hexagonal SnAu2Ba2As [P-6m2], gallium incorporated on the arsenic sublattice (Ga_As), 1 out of 4; DFT (PBEsol) (remark: doubtful); energy of substitution: 0.99 eV
triclinic SrCl4 [P-1], iodine incorporated on the chlorine sublattice (I_Cl) (site 3 of 4), 1 out of 24; r2SCAN meta-GGA; energy of substitution: -0.33 eV
rhombohedral ScBaB2O6 [R-3], carbon incorporated on the boron sublattice (C_B), 1 out of 8; HSE06 hybrid DFT; energy of substitution: -0.19 eV
tetragonal Sn2Co [I4/mcm], bismuth incorporated on the cobalt sublattice (Bi_Co), 1 out of 8; HSE06 hybrid DFT; energy of substitution: 2.91 eV
nevskite (BiSe) [P-3m1], cadmium incorporated on the bismuth sublattice (Cd_Bi) (site 2 of 3), 1 out of 18; r²SCAN+D4 (remark: doubtful); energy of substitution: -0.44 eV
Cu2CdGeSe4 [Pc], Ag substituting for Cd, 1 in 4; r2SCAN meta-GGA; energy of substitution: 1.10 eV
tetragonal AlPdMg5 [P4/mmm], tin incorporated on the magnesium sublattice (Sn_Mg) (14-fold site), 1 out of 20; r²SCAN+rVV10; energy of substitution: 0.14 eV
hexagonal Cu3LaGe2 [P63/mmc], gallium incorporated on the germanium sublattice (Ga_Ge), 1 out of 12; r2SCAN meta-GGA; energy of substitution: 0.04 eV
orthorhombic Al7GaAs8 [Amm2], mercury incorporated on the aluminum sublattice (Hg_Al) (site 4 of 4), 1 out of 21; r²SCAN+D3(BJ)+SOC (remark: doubtful: it includes the strain energy of another functional's geometry); energy of substitution: 2.15 eV
triclinic Mo3WSe3Te5 [P1], bromine incorporated on the tellurium sublattice (Br_Te) (site 2 of 5), 1 out of 10; DFT (PBEsol) (remark: doubtful: it includes the strain energy of another functional's geometry); energy of substitution: 0.29 eV
monoclinic CaSrBa2Te4 [P2/m], bismuth incorporated on the tellurium sublattice (Bi_Te) (next to 3 Ba, 2 Ca and 1 Sr), 1 out of 16; DFT (PBEsol); energy of substitution: 2.65 eV
cubic PtV7 [Im-3m], copper incorporated on the platinum sublattice (Cu_Pt), 1 out of 4; DFT-LDA (remark: doubtful: it includes the strain energy of another functional's geometry); energy of substitution: 2.26 eV
Bi2Sb2Se3Te3, iodine incorporated on the selenium sublattice (I_Se) (3-fold site) in a sheet, 1 out of 6; LAK (remark: doubtful: it includes the strain energy of another functional's geometry); energy of substitution: -0.05 eV
HfCoIn5 [P4/mmm], Al substituting for In (12-fold site), 1 in 20; PET-OMat-S (machine-learned potential); energy of substitution: -0.16 eV
ilmenite-type NbLiO3 [R-3], barium incorporated on the niobium sublattice (Ba_Nb), 1 out of 8; DFT (PBEsol); energy of substitution: 7.89 eV
hexagonal Bi3Ca5 [P63/mcm], germanium incorporated on the bismuth sublattice (Ge_Bi), 1 out of 12; r2SCAN meta-GGA; energy of substitution: 0.74 eV
cubic Sn7Ru3 [Im-3m], silicon incorporated on the tin sublattice (Si_Sn) (7-fold site), 1 out of 28; MACE-MPA-0+D3(BJ) (machine-learned potential); energy of substitution: 0.20 eV
tetragonal Ga9ScY2 [P4/mmm], lutetium incorporated on the yttrium sublattice (Lu_Y), 1 out of 4; HSE06 hybrid DFT; energy of substitution: 0.23 eV
layered perovskite VSr2O4, sodium incorporated on the strontium sublattice (Na_Sr), 1 out of 10; r²SCAN+D3(BJ) (remark: doubtful: it includes the strain energy of another functional's geometry); energy of substitution: 2.82 eV
trigonal IrGe4 [P3121], sodium incorporated on the germanium sublattice (Na_Ge) (site 2 of 3), 1 out of 24; r2SCAN meta-GGA; energy of substitution: 0.97 eV
tetragonal V5Sb4 [I4/m], molybdenum incorporated on the vanadium sublattice (Mo_V) (12-fold site), 1 out of 15; OFR2 (remark: doubtful: it includes the strain energy of another functional's geometry); energy of substitution: 0.05 eV
wurtzstannite ZnCu2SiSe4, arsenic incorporated on the copper sublattice (As_Cu), 1 out of 8; DFT (PBEsol); energy of substitution: 2.16 eV
tetragonal Ru2SrSiP [I4mm], copper incorporated on the ruthenium sublattice (Cu_Ru), 1 out of 10; PET-OMat-S (machine-learned potential); energy of substitution: 1.25 eV
rhombohedral Ag3Pt2 [R-3m], copper incorporated on the silver sublattice (Cu_Ag) (next to 6 Ag and 6 Pt), 1 out of 21; r2SCAN meta-GGA; energy of substitution: 0.03 eV
hexagonal SnIn [P-6m2], gallium incorporated on the indium sublattice (Ga_In), 1 out of 18; HSE06 hybrid DFT; energy of substitution: 0.17 eV
trigonal CrTa2C3 [P-3m1], copper incorporated on the chromium sublattice (Cu_Cr), 1 out of 8; DFT (PBEsol); energy of substitution: 3.04 eV
tetragonal AlBAs2 [P-4m2], phosphorus incorporated on the arsenic sublattice (P_As) (next to 2 Al and 2 B), 1 out of 16; MACE-MPA-0 (machine-learned potential); energy of substitution: -0.42 eV
monoclinic OsRb2F2Br4 [C2/m], oxygen incorporated on the fluorine sublattice (O_F), 1 out of 8; DFT (PBEsol); energy of substitution: 1.18 eV
orthorhombic Zr5Si3 [Fmmm], molybdenum incorporated on the zirconium sublattice (Mo_Zr) (14-fold site), 1 out of 20; HSE06 hybrid DFT; energy of substitution: 0.03 eV
tetragonal Pd5PtAs [P4/mmm], gallium incorporated on the arsenic sublattice (Ga_As), 1 out of 4; HSE06 hybrid DFT; energy of substitution: -0.21 eV
orthorhombic MgGeN2, ruthenium incorporated on the germanium sublattice (Ru_Ge), 1 out of 8; MACE-MPA-0+D3(BJ) (machine-learned potential); energy of substitution: 3.50 eV
B1 InAs, iridium incorporated on the indium sublattice (Ir_In), 1 out of 16; HSE06 hybrid DFT (remark: doubtful: it includes the strain energy of another functional's geometry); energy of substitution: -0.56 eV